optPBE-vdW run on Y2Rh3Cu (R-3m, No. 166), Ni_Cu, substitution level 1/4 finished: electronic density of states near the Fermi level (within about 0.4 eV) = 0.751 states/eV per atom